Within binary-encounter-Bethe (BEB) theory on G0W0 levels//ωB97X-D3(BJ), gaseous ZnH(OiPr) (name: hydrido(isopropoxo)zinc) (remark: not checked against measurements) is found to have a kiz (Maxwellian, Te = 2 eV) of 2.6e-16 m³/s, a kiz (Maxwellian, Te = 3 eV) of 2.3e-15 m³/s, a kiz (Maxwellian, Te = 5 eV) of 1.6e-14 m³/s and a kiz (Maxwellian, Te = 10 eV) of 8.7e-14 m³/s.
gaseous Nb(NtBu)H (name: (tert-butylimido)hydridoniobium) was studied in binary-encounter-Bethe (BEB) theory on G0W0 levels//ωB97X-D3(BJ) (remark: not checked against measurements), where its kiz (Maxwellian, Te = 2 eV) equals 1.6e-15 m³/s, its kiz (Maxwellian, Te = 3 eV) equals 8.6e-15 m³/s, its kiz (Maxwellian, Te = 5 eV) equals 4.2e-14 m³/s and its kiz (Maxwellian, Te = 10 eV) equals 1.8e-13 m³/s.
gaseous Ru(PF3)5 (name: pentakis(trifluorophosphine)ruthenium) was studied in binary-encounter-Bethe (BEB) theory on Hartree-Fock orbitals with an ωB97M-V threshold (remark: not checked against measurements), where its kiz (Maxwellian, Te = 2 eV) equals 3.7e-16 m³/s, its kiz (Maxwellian, Te = 3 eV) equals 2.7e-15 m³/s, its kiz (Maxwellian, Te = 5 eV) equals 1.8e-14 m³/s and its kiz (Maxwellian, Te = 10 eV) equals 1.2e-13 m³/s.
gaseous GaI (name: gallium monoiodide) was studied in binary-encounter-Bethe (BEB) theory on G0W0 levels//ωB97X-D3(BJ) (remark: not checked against measurements), where its kiz (Maxwellian, Te = 2 eV) equals 7.3e-16 m³/s, its kiz (Maxwellian, Te = 3 eV) equals 4.7e-15 m³/s, its kiz (Maxwellian, Te = 5 eV) equals 2.3e-14 m³/s and its kiz (Maxwellian, Te = 10 eV) equals 9.3e-14 m³/s.
gaseous CoFCl(tmeda) (name: chlorofluoro(tetramethylethylenediamine)cobalt) was studied in binary-encounter-Bethe (BEB) theory on Hartree-Fock orbitals with an ωB97M-V threshold (remark: not checked against measurements), where its kiz (Maxwellian, Te = 2 eV) equals 3.9e-16 m³/s, its kiz (Maxwellian, Te = 3 eV) equals 3.4e-15 m³/s, its kiz (Maxwellian, Te = 5 eV) equals 2.5e-14 m³/s and its kiz (Maxwellian, Te = 10 eV) equals 1.5e-13 m³/s.
gaseous RhI3 (name: rhodium triiodide) was studied in binary-encounter-Bethe (BEB) theory on G0W0 levels//ωB97X-D3(BJ) (remark: not checked against measurements; a ground state's spin is unsure), where its kiz (Maxwellian, Te = 2 eV) equals 1.4e-15 m³/s, its kiz (Maxwellian, Te = 3 eV) equals 9.5e-15 m³/s, its kiz (Maxwellian, Te = 5 eV) equals 4.9e-14 m³/s and its kiz (Maxwellian, Te = 10 eV) equals 2.1e-13 m³/s.
Within binary-encounter-Bethe (BEB) theory on G0W0 levels//ωB97X-D3(BJ), gaseous Cu(acac) (name: (acetylacetonato)copper) (remark: not checked against measurements) is found to have a kiz (Maxwellian, Te = 2 eV) of 6e-16 m³/s, a kiz (Maxwellian, Te = 3 eV) of 4.2e-15 m³/s, a kiz (Maxwellian, Te = 5 eV) of 2.5e-14 m³/s and a kiz (Maxwellian, Te = 10 eV) of 1.3e-13 m³/s.
gaseous GaH2(NEtMe) (name: (ethylmethylamido)dihydridogallium) was studied in binary-encounter-Bethe (BEB) theory on G0W0 levels//ωB97X-D3(BJ) (remark: not checked against measurements), where its kiz (Maxwellian, Te = 2 eV) equals 4.4e-16 m³/s, its kiz (Maxwellian, Te = 3 eV) equals 3.3e-15 m³/s, its kiz (Maxwellian, Te = 5 eV) equals 2.1e-14 m³/s and its kiz (Maxwellian, Te = 10 eV) equals 1.1e-13 m³/s.
Within binary-encounter-Bethe (BEB) theory on G0W0 levels//ωB97X-D3(BJ), gaseous TaCl4(hfac) (name: tetrachloro(hexafluoroacetylacetonato)tantalum) (remark: not checked against measurements) is found to have a kiz (Maxwellian, Te = 2 eV) of 4.1e-16 m³/s, a kiz (Maxwellian, Te = 3 eV) of 4.2e-15 m³/s, a kiz (Maxwellian, Te = 5 eV) of 3.3e-14 m³/s and a kiz (Maxwellian, Te = 10 eV) of 2e-13 m³/s.
Within binary-encounter-Bethe (BEB) theory on G0W0 levels//ωB97X-D3(BJ), gaseous V(OH)2 (name: dihydroxovanadium) (remark: not checked against measurements) is found to have a kiz (Maxwellian, Te = 2 eV) of 3.7e-16 m³/s, a kiz (Maxwellian, Te = 3 eV) of 2.4e-15 m³/s, a kiz (Maxwellian, Te = 5 eV) of 1.3e-14 m³/s and a kiz (Maxwellian, Te = 10 eV) of 6.1e-14 m³/s.
Within binary-encounter-Bethe (BEB) theory on G0W0 levels//ωB97X-D3(BJ), gaseous AlBr3(NHMe2) (name: tribromo(dimethylamine)aluminium) (remark: not checked against measurements) is found to have a kiz (Maxwellian, Te = 2 eV) of 7.6e-16 m³/s, a kiz (Maxwellian, Te = 3 eV) of 6.2e-15 m³/s, a kiz (Maxwellian, Te = 5 eV) of 3.9e-14 m³/s and a kiz (Maxwellian, Te = 10 eV) of 1.9e-13 m³/s.
Within binary-encounter-Bethe (BEB) theory on Hartree-Fock orbitals with an ωB97M-V threshold, gaseous SiCl3(iPr-amd) (name: trichloro(N,N'-diisopropylacetamidinato)silane) (remark: not checked against measurements) is found to have a kiz (Maxwellian, Te = 2 eV) of 6e-16 m³/s, a kiz (Maxwellian, Te = 3 eV) of 5.4e-15 m³/s, a kiz (Maxwellian, Te = 5 eV) of 3.9e-14 m³/s and a kiz (Maxwellian, Te = 10 eV) of 2.2e-13 m³/s.
Within binary-encounter-Bethe (BEB) theory on G0W0 levels//ωB97X-D3(BJ), gaseous AlHMeCl (name: chlorohydrido(methyl)aluminium) (remark: not checked against measurements) is found to have a kiz (Maxwellian, Te = 2 eV) of 1.9e-16 m³/s, a kiz (Maxwellian, Te = 3 eV) of 1.9e-15 m³/s, a kiz (Maxwellian, Te = 5 eV) of 1.4e-14 m³/s and a kiz (Maxwellian, Te = 10 eV) of 7.4e-14 m³/s.
Within binary-encounter-Bethe (BEB) theory on G0W0 levels//ωB97X-D3(BJ), gaseous GeH3(NMe2) (name: (dimethylamino)germane) (remark: not checked against measurements) is found to have a kiz (Maxwellian, Te = 2 eV) of 3.8e-16 m³/s, a kiz (Maxwellian, Te = 3 eV) of 2.9e-15 m³/s, a kiz (Maxwellian, Te = 5 eV) of 1.8e-14 m³/s and a kiz (Maxwellian, Te = 10 eV) of 9.5e-14 m³/s.
gaseous RuMeF2 (name: difluoro(methyl)ruthenium) was studied in binary-encounter-Bethe (BEB) theory on G0W0 levels//ωB97X-D3(BJ) (remark: not checked against measurements), where its kiz (Maxwellian, Te = 2 eV) equals 1.8e-16 m³/s, its kiz (Maxwellian, Te = 3 eV) equals 1.6e-15 m³/s, its kiz (Maxwellian, Te = 5 eV) equals 1.2e-14 m³/s and its kiz (Maxwellian, Te = 10 eV) equals 6.7e-14 m³/s.
gaseous SiH2(PH3) (name: dihydrido(phosphine)silicon) was studied in binary-encounter-Bethe (BEB) theory on G0W0 levels//ωB97X-D3(BJ) (remark: not checked against measurements), where its kiz (Maxwellian, Te = 2 eV) equals 8.1e-16 m³/s, its kiz (Maxwellian, Te = 3 eV) equals 4.7e-15 m³/s, its kiz (Maxwellian, Te = 5 eV) equals 2.3e-14 m³/s and its kiz (Maxwellian, Te = 10 eV) equals 9.5e-14 m³/s.